Calculated properties

Calculations on orthorhombic TaWTe₄ [No. 31] with r2SCAN+rVV10 yield a tantalum 5d occupation number per atom of 4.1, a barycentre of the filled part of the Ta 5d band referenced to the Fermi energy of -2.40 eV, a tungsten 5d occupation number per atom of 5.1, a barycentre of the filled part of the W 5d band referenced to the Fermi energy of -2.46 eV, a tellurium 5s occupation number per atom of 1.8 and a barycentre of the filled part of the Te 5s band referenced to the Fermi energy of -11.36 eV.

With DFT-r2SCAN, we obtain for tetragonal ZrNbGe₂Sb₂ [No. 99] a germanium 4p occupation number per atom of 2.7, a barycentre of the filled part of the Ge 4p band referenced to the Fermi energy of -3.54 eV, an antimony 5s occupation number per atom of 1.6, a barycentre of the filled part of the Sb 5s band referenced to the Fermi energy of -9.58 eV, an antimony 5p occupation number per atom of 3.3 and a barycentre of the filled part of the Sb 5p band referenced to the Fermi energy of -3.15 eV.

Calculations on AuBiAs2 [C2/m] with DFT-r2SCAN yield a gold 5d occupation number per atom of 9.6, a barycentre of the filled part of the Au 5d band referenced to the Fermi energy of -4.88 eV, a bismuth 6s occupation number per atom of 1.9, a barycentre of the filled part of the Bi 6s band referenced to the Fermi energy of -11.02 eV, a bismuth 6p occupation number per atom of 3.1 and a barycentre of the filled part of the Bi 6p band referenced to the Fermi energy of -3.24 eV.

With DFT-r2SCAN, we obtain for La2Rh3AgSb4 [P-4m2] a lanthanum 5d occupation number per atom of 2.2, a barycentre of the filled part of the La 5d band referenced to the Fermi energy of -2.43 eV, a lanthanum 4f occupation number per atom of 0.2, a barycentre of the filled part of the La 4f band referenced to the Fermi energy of -1.59 eV, a rhodium 4d occupation number per atom of 8.5 and a barycentre of the filled part of the Rh 4d band referenced to the Fermi energy of -2.56 eV.

With DFT-r2SCAN, we obtain for Ti2TaGe [P4/mmm] a germanium 4p occupation number per atom of 3.2 and a barycentre of the filled part of the Ge 4p band referenced to the Fermi energy of -3.05 eV.

With r2SCAN+U, we obtain for orthorhombic RbCeCl₄ [No. 62] a rubidium 4p occupation number per atom of 6.0, an occupied Rb 4p band center relative to the valence band maximum of -9.60 eV, a cerium 5d occupation number per atom of 1.5, a cerium 4f occupation number per atom of 1.2, an occupied Ce 4f band center relative to the valence band maximum of -0.18 eV and a chlorine 3p occupation number per atom of 5.5.

Calculations on beta-gallium(II) sulfide [No. 194] with r2SCAN+rVV10 yield a gallium 4s occupation number per atom of 1.0, an occupied Ga 4s band center relative to the valence band maximum of -6.95 eV, a gallium 4p occupation number per atom of 1.8, a sulfur 3p occupation number per atom of 4.5 and an occupied S 3p band center relative to the valence band maximum of -3.43 eV.

With DFT-r2SCAN, we obtain for monoclinic NiAsTe [No. 14] a nickel 3d occupation number per atom of 8.8, a barycentre of the filled part of the Ni 3d band referenced to the Fermi energy of -2.57 eV, an arsenic 4s occupation number per atom of 1.8, a barycentre of the filled part of the As 4s band referenced to the Fermi energy of -11.20 eV, an arsenic 4p occupation number per atom of 3.5 and a barycentre of the filled part of the As 4p band referenced to the Fermi energy of -3.83 eV.